Computed values

Calculations on Nb6Mg3Ag [Amm2] with GGA-PBEsol yield a formation enthalpy of 0.13 eV per atom. With DFT-LDA, we obtain for Pb4Cu4TeSSe4 [P-1] (remark: doubtful: it includes the strain energy of another functional's geometry) a formation enthalpy of -0.24 eV per atom.